GGA-PBEsol gives the (101) facet of tetragonal K₂SCl₄Br₂ in I4/m, no. 87 (11.3 Å thick film) an ionisation energy of 6.3 eV.

LDA gives orthorhombic Ag₄Cd₂SnPbTe₈ in Amm2, no. 38 (remark: doubtful: it includes the strain energy of another functional's geometry) an energy of mixing ΔE_mix (reference states: Ag₂CdSnTe₄ and Ag₂CdPbTe₄, both in space group I-42m) of 1.477 meV per atom.

LDA predicts that orthorhombic Zr₃Pt₂NiGe₃ in Imm2, no. 44 (remark: doubtful: it includes the strain energy of another functional's geometry) has an enthalpy of formation of -1.0 eV/atom.

r²SCAN predicts that a neutral vacancy on the O sublattice (VO) (site 1 of 3) in monoclinic BaMnAs₂O₈ in C2/m, no. 12 (36-atom simulation cell) (remark: not the ground state) has a total magnetic moment per cell of 9 μB and a largest atomic spin magnetic moment of 2.785 μB.

HISS gives a substitutional P impurity at the O site (PO) (5-fold site) in orthorhombic BaPbO₃ (1 in every 18 substituted) a theoretical widest band gap in the vicinity of the Fermi level of 0.694 eV, a theoretical HOMO-LUMO energy gap ΔE_HL of 0.694 eV, a total magnetic moment per cell of 1 μB and a largest atomic spin magnetic moment of 0.579 μB.

rVV10 predicts that a sheet of monoclinic TaGaOCl₄ in C2, no. 5 (3-layer stack) has an electron affinity χ of 5.3 eV.

r²SCAN predicts that a neutral Ba-on-In antisite defect (BaIn) in orthorhombic BaIn₂S₂Se₂ in Cccm, no. 66 (28-atom cell, μ_i = μ_i(pure element)) has an energy of formation of -0.7 eV.

GGA-PBEsol predicts that a neutral vacancy on the Nb sublattice (VNb) (next to 1 Ge, 7 Mo and 6 Nb) in monoclinic Nb₆Mo₅Ge in C2/m, no. 12 (24-atom cell, μ_i = μ_i(pure element)) has an energy of formation of 4.1 eV.